{"formula": "B3 BeSe", "xc": "GLLB-SC", "calculated lowest direct bandgap [eV]": 6.051, "expt.": "smallest direct gap = 5.5 eV (zincblende, direct gap at zone centre)"}
{"formula": "Hg2MgTe3", "sg": "P3m1", "xc": "PET-OMAD-S (machine-learned potential)", "remark": "without LO-TO splitting", "maximum zone-center phonon frequency (no LO-TO splitting) [cm-1]": 258}
{"formula": "Sb", "sg": "R-3m", "case": "initial symmetry P21/m", "xc": "DFT (LDA)", "remark": "doubtful", "N(E) within ~0.4 eV of EF [states/eV per atom]": 0.463, "relative total energy (R-3m phase taken as zero) [meV per atom]": 34.62}
{"formula": "Al2YLaO6", "sg": "R32", "xc": "WC", "formation energy from the elements [eV/atom]": -3.38}